a shorted capacitor of polar (Pca21) Hf0.5Zr0.5O2 (001) between Si-ended CoSi2(001) electrodes, 8 cation planes thick, ordered alloy, fluorite-type CoSi2 strained to fit the film, abrupt single-domain model, polarization counted from cubic fluorite, with 1/2 O added and 1/2 H added for each outermost cation at its top interface, polarized toward the top interface by r2SCAN+rVV10 (remark: not checked against measurements; the electrode is strained by up to 5.1%; an electrode reconstructed; electrons in the film probably pin an interface's barrier) → n-type Schottky barrier shift at the top interface with respect to the stoichiometric case -1.13 eV
polar orthorhombic Hf0.5Zr0.5O2(111) thin film (space group Pca2_1) with rhodium (111) top and bottom electrodes shorted together, 6 cation planes thick, ordered alloy, fcc Rh strained to fit the film, abrupt single-domain model, polarization counted from cubic fluorite, with 1/2 O added for each outermost cation at its top interface, polarized away from the top interface by TASK on r2SCAN+rVV10 geometries (remark: not checked against measurements) → n-type Schottky barrier shift at the top interface with respect to the stoichiometric case 0.67 eV